{"compound": "tetragonal PbBiO2F", "space_group": "No. 129", "method": "optB86b-vdW", "enthalpy of formation [eV per atom]": -1.6}
{"compound": "hexagonal Li2Ca2BN3", "space_group": "No. 194", "method": "DFT-r2SCAN", "enthalpy of formation [eV per atom]": -1.0}